Computed values

According to rVV10, trigonal MoS3SnTe (space group P3m1, #156) (under an applied pressure of 4 GPa) has an average volume per atom of 21.4 Å^3/atom.